First-principles data

- Sr2Au3Al4Sb (P-4m2, tetragonal): r²SCAN+SOC electronic density of states near the Fermi level (within about 0.4 eV) 0.398 states/eV per atom
- Si4GeSn3 (P3m1, trigonal), In-on-Sn substitution (site 1 of 3), dopant: In, 8.33%: LDA electronic density of states near the Fermi level (within about 0.4 eV) 0.129 states/eV per atom